[r²SCAN molecular dynamics] rearranged form of amorphous Al2O3 with F, one impact of a neutral 15 eV Ar atom, incident along the normal, aimed at a point 0.1 Å from the middle of the widest gap between the top atoms, on a line that passes 0.39 Å from Al 1.4 Å below the top and 1.55 Å from O 0.9 Å below the top, slab at 0 K, depths below the host's highest atom, negative above it (remark: one trajectory, not a mean; a learned potential made the glass): instantaneous depth of the bombarding particle 71.8 fs into the trajectory = -0.57 Å, instantaneous depth of the bombarding particle 92.3 fs into the trajectory = -1.10 Å, instantaneous depth of the bombarding particle 114.8 fs into the trajectory = -1.71 Å
[r²SCAN molecular dynamics] clean Si(100)-p(2×2) (buckled dimers) + 13.5 F/nm², one impact of a neutral 25 eV He atom, incident along the normal, on a line that passes 0.72 Å from F 1.0 Å above the top and 1.81 Å from Si 0.2 Å below the top, slab at 0 K, depths below the host's highest atom, negative above it (remark: one trajectory, not a mean): instantaneous depth of the bombarding particle 77.1 fs into the trajectory = -3.98 Å
[r²SCAN molecular dynamics] rearranged form of amorphous SiO2 with F, one impact of a neutral 50 eV Ar atom, incident along the normal, on a line that passes 0.81 Å from F at the top and 1.47 Å from Si 1.3 Å below the top, slab at 0 K, depths below the host's highest atom, negative above it (remark: one trajectory, not a mean; a learned potential made the glass): instantaneous depth of the bombarding particle 24.6 fs into the trajectory = -0.02 Å, instantaneous depth of the bombarding particle 31.2 fs into the trajectory = 0.58 Å, instantaneous depth of the bombarding particle 67.4 fs into the trajectory = 3.73 Å, instantaneous depth of the bombarding particle 187.8 fs into the trajectory = 3.10 Å, instantaneous depth of the bombarding particle 421.1 fs into the trajectory = 2.49 Å, instantaneous depth of the bombarding particle 670.5 fs into the trajectory = 0.66 Å
[r²SCAN molecular dynamics] bare TiN(100), one impact of a neutral 15 eV Ar atom, incident along the normal, aimed at a point 0.1 Å from the highest atom, which is N, on a line that passes 0.10 Å from N at the top and 0.10 Å from Ti 2.2 Å below the top, slab at 0 K, depths below the host's highest atom, negative above it (remark: one trajectory, not a mean): instantaneous depth of the bombarding particle 1.3 fs into the trajectory = -3.59 Å, instantaneous depth of the bombarding particle 8.9 fs into the trajectory = -2.94 Å, instantaneous depth of the bombarding particle 16.7 fs into the trajectory = -2.29 Å, instantaneous depth of the bombarding particle 25.2 fs into the trajectory = -1.65 Å, instantaneous depth of the bombarding particle 44.6 fs into the trajectory = -1.02 Å, instantaneous depth of the bombarding particle 47.2 fs into the trajectory = -1.03 Å
[r²SCAN molecular dynamics] bare monoclinic HfO2(-111), one impact of a neutral 25 eV Xe atom, incident along the normal, on a line that passes 0.80 Å from O 1.2 Å below the top and 1.59 Å from Hf 1.2 Å below the top, slab at 0 K, depths below the host's highest atom, negative above it (remark: one trajectory, not a mean): instantaneous depth of the bombarding particle 1.3 fs into the trajectory = -3.37 Å, instantaneous depth of the bombarding particle 11.6 fs into the trajectory = -2.75 Å, instantaneous depth of the bombarding particle 22.3 fs into the trajectory = -2.10 Å, instantaneous depth of the bombarding particle 33 fs into the trajectory = -1.45 Å, instantaneous depth of the bombarding particle 43.9 fs into the trajectory = -0.83 Å, instantaneous depth of the bombarding particle 58 fs into the trajectory = -0.17 Å
[r²SCAN molecular dynamics] Cl-passivated 2×1 Ge(100) surface with each dimer atom capped by a single Cl, one impact of a neutral 25 eV Ar atom, incident along the normal, on a line that passes 0.90 Å from Cl 2.0 Å above the top and 0.65 Å from Ge at the top, slab at 0 K, depths below the host's highest atom, negative above it (remark: one trajectory, not a mean): instantaneous depth of the bombarding particle 37.5 fs into the trajectory = -2.56 Å, instantaneous depth of the bombarding particle 48.2 fs into the trajectory = -2.17 Å, instantaneous depth of the bombarding particle 70.5 fs into the trajectory = -1.45 Å, instantaneous depth of the bombarding particle 116.8 fs into the trajectory = -1.31 Å, instantaneous depth of the bombarding particle 137.2 fs into the trajectory = -1.77 Å, instantaneous depth of the bombarding particle 179.8 fs into the trajectory = -2.89 Å